Simulation summary

[r²SCAN+rVV10] calcium dichloride (CaCl2) in No. 136: electron density-of-states effective mass = 0.96 m_0, electron effective density of states (Nc) at room temperature = 2.3e+19 cm^-3, energy separation between the two lowest conduction bands = 0.22 eV, hole effective mass = 2.2 m_0, effective hole mass for density of states calculations = 2.1 m_0, effective density of states at the valence band edge at room temperature = 7.9e+19 cm^-3
[r2SCAN meta-GGA] CoCr2Se4 in No. 227: electron density-of-states effective mass = 5.1 m_0, electron effective density of states (Nc) at room temperature = 2.9e+20 cm^-3, energy offset of the next same-spin conduction band = 0.00 eV, separation between Ec↑ and Ec↓ = 0.60 eV, hole effective mass = 0.55 m_0, effective hole mass for density of states calculations = 0.86 m_0
[r²SCAN+rVV10] diammonium squarate ((NH4)2C4O4) in No. 12: electron density-of-states effective mass = 3.1 m_0, electron effective density of states (Nc) at room temperature = 1.4e+20 cm^-3, energy separation between the two lowest conduction bands = 2.75 eV, hole effective mass = 10 m_0, effective hole mass for density of states calculations = 16 m_0, effective density of states at the valence band edge at room temperature = 1.5e+21 cm^-3
[r2SCAN meta-GGA] Li15(NH)7(NH2) in Pc: electron density-of-states effective mass = 0.60 m_0, electron effective density of states (Nc) at room temperature = 1.2e+19 cm^-3, energy separation between the two lowest conduction bands = 0.63 eV, hole effective mass = 4.9 m_0, effective hole mass for density of states calculations = 4.1 m_0, effective density of states at the valence band edge at room temperature = 2.1e+20 cm^-3
[r²SCAN+rVV10] Cs2AgErCl6 in No. 225: electron density-of-states effective mass = 0.38 m_0, electron effective density of states (Nc) at room temperature = 5.8e+18 cm^-3, energy separation between the two lowest conduction bands = 0.33 eV, hole effective mass = 1.1 m_0, effective hole mass for density of states calculations = 8.9 m_0, effective density of states at the valence band edge at room temperature = 6.7e+20 cm^-3
[r²SCAN+rVV10] C4H10Cl2N2NiO2 in P21/c: electron density-of-states effective mass = 14 m_0, electron effective density of states (Nc) at room temperature = 1.3e+21 cm^-3, energy offset of the next same-spin conduction band = 0.00 eV, separation between Ec↑ and Ec↓ = 1.81 eV, hole effective mass = 7.6 m_0, effective hole mass for density of states calculations = 5.1 m_0
[r2SCAN meta-GGA] Na3BrCl2 in No. 164: electron density-of-states effective mass = 0.38 m_0, electron effective density of states (Nc) at room temperature = 6e+18 cm^-3, energy separation between the two lowest conduction bands = 1.65 eV, hole effective mass = 2.5 m_0, effective hole mass for density of states calculations = 5.7 m_0, effective density of states at the valence band edge at room temperature = 3.4e+20 cm^-3
[r²SCAN+rVV10] C8H5F2N3S in P21/c: electron density-of-states effective mass = 7.9 m_0, electron effective density of states (Nc) at room temperature = 5.6e+20 cm^-3, energy separation between the two lowest conduction bands = 0.00 eV, hole effective mass = 15 m_0, effective hole mass for density of states calculations = 11 m_0, effective density of states at the valence band edge at room temperature = 9.7e+20 cm^-3
[r2SCAN meta-GGA] SrMgAmRuO6 in No. 7: electron density-of-states effective mass = 6.0 m_0, electron effective density of states (Nc) at room temperature = 3.6e+20 cm^-3, energy offset of the next same-spin conduction band = 0.00 eV, separation between Ec↑ and Ec↓ = 2.28 eV, hole effective mass = 3.4 m_0, effective hole mass for density of states calculations = 2.2 m_0
[r²SCAN+rVV10] CsPrZnTe3 in No. 63: electron density-of-states effective mass = 0.88 m_0, electron effective density of states (Nc) at room temperature = 2.1e+19 cm^-3, energy separation between the two lowest conduction bands = 0.20 eV, hole effective mass = 0.49 m_0, effective hole mass for density of states calculations = 0.85 m_0, effective density of states at the valence band edge at room temperature = 2e+19 cm^-3
[r²SCAN+rVV10] CdCl2-type CdBr2 in R-3m: electron density-of-states effective mass = 0.29 m_0, electron effective density of states (Nc) at room temperature = 3.8e+18 cm^-3, energy separation between the two lowest conduction bands = 2.41 eV, hole effective mass = 1.4 m_0, effective hole mass for density of states calculations = 8.8 m_0, effective density of states at the valence band edge at room temperature = 6.5e+20 cm^-3
[r²SCAN+rVV10] CsTlInCl3 in No. 12: electron density-of-states effective mass = 2.0 m_0, electron effective density of states (Nc) at room temperature = 7.2e+19 cm^-3, energy separation between the two lowest conduction bands = 0.48 eV, hole effective mass = 1.0 m_0, effective hole mass for density of states calculations = 1.7 m_0, effective density of states at the valence band edge at room temperature = 5.8e+19 cm^-3
[r²SCAN+U] CaGe2VO7 in No. 5: electron density-of-states effective mass = 5.5 m_0, electron effective density of states (Nc) at room temperature = 3.3e+20 cm^-3, energy offset of the next same-spin conduction band = 0.03 eV, separation between Ec↑ and Ec↓ = 0.81 eV, hole effective mass = 19 m_0, effective hole mass for density of states calculations = 15 m_0
[r²SCAN+rVV10] C4H4ClN3 in No. 64: electron density-of-states effective mass = 1.9 m_0, electron effective density of states (Nc) at room temperature = 6.8e+19 cm^-3, energy separation between the two lowest conduction bands = 0.00 eV, hole effective mass = 2.9 m_0, effective hole mass for density of states calculations = 5.6 m_0, effective density of states at the valence band edge at room temperature = 3.3e+20 cm^-3
[r²SCAN+U] In2VO5 in No. 33: electron density-of-states effective mass = 3.7 m_0, electron effective density of states (Nc) at room temperature = 1.8e+20 cm^-3, energy offset of the next same-spin conduction band = 0.00 eV, separation between Ec↑ and Ec↓ = 0.14 eV, hole effective mass = 5.3 m_0, effective hole mass for density of states calculations = 4.4 m_0
[r²SCAN+rVV10] C14H16O5 in P-1: electron density-of-states effective mass = 15 m_0, electron effective density of states (Nc) at room temperature = 1.5e+21 cm^-3, energy separation between the two lowest conduction bands = 0.00 eV, hole effective mass = 26 m_0, effective hole mass for density of states calculations = 11 m_0, effective density of states at the valence band edge at room temperature = 9.3e+20 cm^-3
[r²SCAN+rVV10] RbRuBrCl6 in No. 1: electron density-of-states effective mass = 7.9 m_0, electron effective density of states (Nc) at room temperature = 5.6e+20 cm^-3, energy offset of the next same-spin conduction band = 0.01 eV, hole effective mass = 2.1 m_0, effective hole mass for density of states calculations = 3.4 m_0, effective density of states at the valence band edge at room temperature = 1.6e+20 cm^-3
[r²SCAN+rVV10] C8H20Cl3NPd in Immm: electron density-of-states effective mass = 12 m_0, electron effective density of states (Nc) at room temperature = 9.8e+20 cm^-3, energy separation between the two lowest conduction bands = 0.11 eV, effective hole mass for density of states calculations = 18 m_0, effective density of states at the valence band edge at room temperature = 1.8e+21 cm^-3, energy separation between the two highest valence bands = 0.03 eV
[r2SCAN meta-GGA] YBiO4 in No. 15: electron density-of-states effective mass = 0.38 m_0, electron effective density of states (Nc) at room temperature = 5.8e+18 cm^-3, energy separation between the two lowest conduction bands = 1.31 eV, hole effective mass = 3.6 m_0, effective hole mass for density of states calculations = 3.6 m_0, effective density of states at the valence band edge at room temperature = 1.7e+20 cm^-3
[r2SCAN meta-GGA] K2SrP4O12 in No. 82: electron density-of-states effective mass = 0.53 m_0, electron effective density of states (Nc) at room temperature = 9.8e+18 cm^-3, energy separation between the two lowest conduction bands = 1.93 eV, hole effective mass = 22 m_0, effective hole mass for density of states calculations = 24 m_0, effective density of states at the valence band edge at room temperature = 3e+21 cm^-3
[r²SCAN+U] orthorhombic perovskite yttrium orthocobaltite: electron density-of-states effective mass = 3.0 m_0, electron effective density of states (Nc) at room temperature = 1.3e+20 cm^-3, energy separation between the two lowest conduction bands = 0.00 eV, hole effective mass = 6.1 m_0, effective hole mass for density of states calculations = 19 m_0, effective density of states at the valence band edge at room temperature = 2.1e+21 cm^-3
[r2SCAN meta-GGA] PuNbO4 in No. 15: electron density-of-states effective mass = 6.8 m_0, electron effective density of states (Nc) at room temperature = 4.5e+20 cm^-3, energy offset of the next same-spin conduction band = 0.02 eV, hole effective mass = 36 m_0, effective hole mass for density of states calculations = 18 m_0, effective density of states at the valence band edge at room temperature = 1.9e+21 cm^-3
[r²SCAN+rVV10] Rb2SiTeSeS in No. 12: electron density-of-states effective mass = 1.2 m_0, electron effective density of states (Nc) at room temperature = 3.2e+19 cm^-3, energy separation between the two lowest conduction bands = 0.58 eV, hole effective mass = 1.9 m_0, effective hole mass for density of states calculations = 3.0 m_0, effective density of states at the valence band edge at room temperature = 1.3e+20 cm^-3
[r²SCAN+rVV10] C14H16AlNS2 in P-1: electron density-of-states effective mass = 14 m_0, electron effective density of states (Nc) at room temperature = 1.3e+21 cm^-3, energy separation between the two lowest conduction bands = 0.00 eV, hole effective mass = 7.0 m_0, effective hole mass for density of states calculations = 6.2 m_0, effective density of states at the valence band edge at room temperature = 3.9e+20 cm^-3
[r2SCAN meta-GGA] Y3ScC2Se2 in No. 156: electron density-of-states effective mass = 0.94 m_0, electron effective density of states (Nc) at room temperature = 2.3e+19 cm^-3, energy separation between the two lowest conduction bands = 0.37 eV, hole effective mass = 0.39 m_0, effective hole mass for density of states calculations = 0.59 m_0, effective density of states at the valence band edge at room temperature = 1.1e+19 cm^-3
[r²SCAN+U] InVF6 in R-3: electron density-of-states effective mass = 28 m_0, electron effective density of states (Nc) at room temperature = 3.8e+21 cm^-3, energy offset of the next same-spin conduction band = 1.25 eV, separation between Ec↑ and Ec↓ = 1.23 eV, hole effective mass = 20 m_0, effective hole mass for density of states calculations = 19 m_0
[r2SCAN meta-GGA] BaAg4S3 in No. 63: electron density-of-states effective mass = 0.29 m_0, electron effective density of states (Nc) at room temperature = 3.8e+18 cm^-3, energy separation between the two lowest conduction bands = 0.94 eV, hole effective mass = 0.43 m_0, effective hole mass for density of states calculations = 0.69 m_0, effective density of states at the valence band edge at room temperature = 1.4e+19 cm^-3
[r2SCAN meta-GGA] LiInSiF6 in No. 149: electron density-of-states effective mass = 2.1 m_0, electron effective density of states (Nc) at room temperature = 7.6e+19 cm^-3, energy separation between the two lowest conduction bands = 1.35 eV, hole effective mass = 1.6 m_0, effective hole mass for density of states calculations = 2.4 m_0, effective density of states at the valence band edge at room temperature = 9.5e+19 cm^-3
[r²SCAN+rVV10] Ca5TeSe4 in No. 87: electron density-of-states effective mass = 0.92 m_0, electron effective density of states (Nc) at room temperature = 2.2e+19 cm^-3, energy separation between the two lowest conduction bands = 0.54 eV, hole effective mass = 0.73 m_0, effective hole mass for density of states calculations = 1.2 m_0, effective density of states at the valence band edge at room temperature = 3.4e+19 cm^-3
[r2SCAN meta-GGA] GeO2 in Pbcn: electron density-of-states effective mass = 0.26 m_0, electron effective density of states (Nc) at room temperature = 3.4e+18 cm^-3, energy separation between the two lowest conduction bands = 1.32 eV, hole effective mass = 2.6 m_0, effective hole mass for density of states calculations = 5.1 m_0, effective density of states at the valence band edge at room temperature = 2.9e+20 cm^-3
[r²SCAN+rVV10] AgPbCl3 in No. 8: electron density-of-states effective mass = 2.1 m_0, electron effective density of states (Nc) at room temperature = 7.5e+19 cm^-3, energy separation between the two lowest conduction bands = 0.25 eV, hole effective mass = 1.3 m_0, effective hole mass for density of states calculations = 5.1 m_0, effective density of states at the valence band edge at room temperature = 2.9e+20 cm^-3
[r²SCAN+rVV10] Ba2PoI2 in No. 164: electron density-of-states effective mass = 1.2 m_0, electron effective density of states (Nc) at room temperature = 3.3e+19 cm^-3, energy separation between the two lowest conduction bands = 1.51 eV, hole effective mass = 1.9 m_0, effective hole mass for density of states calculations = 3.3 m_0, effective density of states at the valence band edge at room temperature = 1.5e+20 cm^-3